Computed values

[r²SCAN-D4/SMD//B3LYP-D4] aqueous cleavage of the Ge-O bond of Ge(OH)3-OSiH3 (a cluster model of SiGe's oxide) by oxalic acid, extra explicit waters: 3, etchant: 1 M, mechanism: associative, path: alternative to the lowest found (remark: this method missed its lab check): activation free energy at 25 °C (largest rise from the reactants or any earlier minimum) = 37.8 kJ mol⁻¹
[LC-ωPBE-D3(BJ)/SMD//B3LYP-D4] oxidation of the Ge–Si bond in GeH2(OH)-SiH3 (a cluster model of SiGe) by aqueous H2O2 in the presence of F⁻, 3 additional explicit waters, 1 M preassociated etchant, alternative (not the lowest) path, multistep oxidation (remark: this method missed its lab check; rough, as a constrained structure stands in for a saddle; ωB97M-V's barriers for Ge and SiGe are far above those from measured etch rates): activation free energy at 25 °C (largest rise from the reactants or any earlier minimum) = 126.4 kJ mol⁻¹
[LC-ωPBE-D3(BJ)/SMD//B3LYP-D4] the aqueous oxidation of the Ge-Si bond of GeH(OH)2-SiH3 (a cluster model of SiGe) by H2O2, 3 further explicit waters, etchant at 1 mol/L, a second alternative to the lowest path found, multistep oxidation (remark: this method missed its lab check; rough, as a constrained structure stands in for a saddle; ωB97M-V's barriers for Ge and SiGe are far above those from measured etch rates): activation free energy at 25 °C (largest rise from the reactants or any earlier minimum) = 118.9 kJ mol⁻¹
[PBE0-D3(BJ)/SMD//B3LYP-D4] the aqueous cleavage of the Si-O bond of Si(OH)3-OH by acid hydrolysis with H3O⁺, 4 further explicit waters, etchant at 1 mol/L, associative path (remark: this method missed its lab check; probably too high, as the hydronium must stay beside the bond): activation free energy at 25 °C (largest rise from the reactants or any earlier minimum) = 67.4 kJ mol⁻¹, log10 of the per-bond transition state theory rate in s⁻¹ at 25 °C in 1 M etchant = 1.0
[DLPNO-CCSD(T)/CBS//B3LYP-D4 plus ωB97M-V/SMD solvation] reaction of the F⁻ anion with SiF3–OSi(OH)3 (model compound for SiO2) that cleaves the Si–O linkage in water, microsolvated with 1 extra H2O, 1 mol·L⁻¹ etchant, associative (via adduct) (remark: this method missed its lab check; with so few waters the barrier may be far off): activation free energy at 25 °C (largest rise from the reactants or any earlier minimum) = 81.0 kJ mol⁻¹, log10 of the per-bond transition state theory rate in s⁻¹ at 25 °C in 1 M etchant = -1.4
[ωB97M-V/C-PCM//B3LYP-D4] aqueous cleavage of the Si-O bond of Si(CH3)(OH)2-OSiH3 (a cluster model of a low-k organosilicate) by H2O2 (keeping its O-O bond), 3 added explicit waters, c(etchant) = 1 mol/L, along the associative path (remark: this method missed its lab check): activation free energy at 25 °C (largest rise from the reactants or any earlier minimum) = 101.1 kJ mol⁻¹, log10 of the per-bond transition state theory rate in s⁻¹ at 25 °C in 1 M etchant = -4.9
[PBE0-D3(BJ)/SMD//B3LYP-D4] oxidative attack of HO2⁻ on the Si–Si bond of the SiH(SiH3)2–SiH3 cluster model of Si in water, 6 additional explicit water molecules, 1 M etchant, stepwise oxidation (remark: this method missed its lab check): activation free energy at 25 °C (largest rise from the reactants or any earlier minimum) = 56.7 kJ mol⁻¹, log10 of the per-bond transition state theory rate in s⁻¹ at 25 °C in 1 M etchant = 2.9
[LC-ωPBE-D3(BJ)/SMD//B3LYP-D4] aqueous oxidation of the Si-Ge bond of Si(OH)-Ge at a corner of a ten-atom cage cut from silicon and capped with H, as on a (111) face, with Si elsewhere (a cluster model of SiGe) by H2O2, 3 additional explicit water molecules, 1 M etchant, stepwise oxidation (remark: this method missed its lab check; ωB97M-V's barriers for Ge and SiGe are far above those from measured etch rates): activation free energy at 25 °C (largest rise from the reactants or any earlier minimum) = 114.7 kJ mol⁻¹, log10 of the per-bond transition state theory rate in s⁻¹ at 25 °C in 1 M etchant = -7.3
[ωB97M-V/SMD//B3LYP-D4] Si-Ge bond breaking by H2O, with assistance from H3PO4, in the water-solvated SiH3-GeH3 cluster model of SiGe, 3 additional explicit water molecules, 1 M etchant, direct pathway without adduct formation (remark: this method missed its lab check; ωB97M-V's barriers for Ge and SiGe are far above those from measured etch rates): activation free energy at 25 °C (largest rise from the reactants or any earlier minimum) = 120.1 kJ mol⁻¹, log10 of the per-bond transition state theory rate in s⁻¹ at 25 °C in 1 M etchant = -8.2, log_10 of the per-bond second-order Eyring rate constant (M⁻¹ s⁻¹) at 25 °C in the dilute limit = -8.2
[r²SCAN-D4/SMD//B3LYP-D4] aqueous cleavage of the Si-O bond of Si(OH)3-OB(OH)3⁻ (a cluster model of borosilicate glass) by HO2⁻ (keeping its O-O bond), extra explicit waters: 3, etchant: 1 M, mechanism: associative, path: alternative to the lowest found (remark: this method missed its lab check; continuum solvation is poor at so high a charge): activation free energy at 25 °C (largest rise from the reactants or any earlier minimum) = 70.6 kJ mol⁻¹
[ωB97M-V/C-PCM//B3LYP-D4] aqueous cleavage of the Si-O bond of Si(OH)3-OSO2OH (a cluster model of SiO2 in sulfuric acid) by OH⁻ with N(CH3)4⁺, reactants plus 3 explicit H2O, preformed etchant complex conc. 1 M, associative mechanism (remark: this method missed its lab check; rough, as its top isn't a saddle): activation free energy at 25 °C (largest rise from the reactants or any earlier minimum) = 58.9 kJ mol⁻¹, log10 of the Eyring rate constant per bond (s⁻¹) at 25 °C and 1 M preassociated etchant = 2.5
[r²SCAN-D4/SMD//B3LYP-D4] the aqueous cleavage of the Si-O bond of SiF3-OSiH3 (a cluster model of SiO2) by HF, 6 further explicit waters, etchant at 1 mol/L, associative path (remark: this method missed its lab check; rough, as its top isn't a saddle): activation free energy at 25 °C (largest rise from the reactants or any earlier minimum) = 26.3 kJ mol⁻¹, log10 of the per-bond transition state theory rate in s⁻¹ at 25 °C in 1 M etchant = 8.2